Computed values

ScSrGe (P4/nmm); DFT-r2SCAN; K_0: 45 GPa
Sc4ZnN3 (P6_3/mmc); DFT-r2SCAN; K_0: 138 GPa